First-principles data

With HSE06, we obtain for a neutral S vacancy in KCuS (P63/mmc) (24-atom cell, from the pure elements) (remark: doubtful: it includes the strain energy of another functional's geometry) a formation energy of 3.80 eV.